Calculated properties

When RhSc6Se2 in P-62m is calculated with r2SCAN, the wavelength at the reflectance minimum is 450 nm and the reflectance at the dip is 35 %.

We ran r2SCAN on Ga3PtMg3Si2 in P-62m and found that its wavelength at the reflectance minimum is 500 nm and its reflectance at the dip is 55 %.